First-principles data

clean Pt(111), Ti atom (in C6H18N3Ti; bonded to 3 N, and to 3 Pt of the surface) of the adsorbed product of the step Ti(NMe2)4 → Ti(NMe2)3* + NMe2*, at a coverage of 0.94/nm²
functional: r2SCAN+rVV10
remark: the program warned about the relaxation's electronic state; the product may have lower forms
shortest bond length Ti-N: 1.91 Å
longest bond length Ti-N: 2.04 Å
shortest bond length Ti-Pt (to the surface): 2.42 Å
longest bond length Ti-Pt (to the surface): 2.70 Å
height above the adsorbate-free surface's top heavy atom: 2.2 Å

bare W(110), Ti atom (in C4H12N2Ti; bonded to 2 N, and to 3 W of the surface) of the adsorbed product of the step Ti(NMe2)3* → Ti(NMe2)2* + NMe2* (earlier: Ti(NMe2)4 dissociates at its bond to NMe2), coverage 0.88 per nm²
functional: r2SCAN+rVV10
remark: the product may have lower forms
shortest bond length Ti-N: 1.94 Å
longest bond length Ti-N: 2.08 Å
shortest bond length Ti-W (to the surface): 2.63 Å
longest bond length Ti-W (to the surface): 3.10 Å
height above the adsorbate-free surface's top heavy atom: 2.2 Å

AlN(10-10) (clean surface), Ti atom (in C6H18N3Ti; bonded to 3 N, and to 2 N of the surface) of the adsorbed product of the step Ti(NMe2)4 → Ti(NMe2)3* + NMe2*, at a coverage of 1.08/nm²
functional: r2SCAN+rVV10
remark: the product may have lower forms
shortest bond length Ti-N: 1.93 Å
longest bond length Ti-N: 2.28 Å
shortest bond length Ti-N (to the surface): 2.02 Å
longest bond length Ti-N (to the surface): 2.05 Å
height above the adsorbate-free surface's top heavy atom: 1.6 Å